Within HSE06 without spin-orbit coupling, at 300 K, HfRa<sub>2</sub>O<sub>4</sub> [#139] (carriers: holes) is found to have a hole density-of-states effective mass (HSE06, no SOC) of 3.40 m_e.